DFT results

compound & symmetry & method & formation energy from the elements [eV per atom] \\
\hline
CsCuZnSe$_2$ & Cmme, #67 & HSE06 hybrid DFT & -0.88 \\
TaW$_3$Pt$_2$ & Cmmm, #65 & HSE06 hybrid DFT & -0.20 \\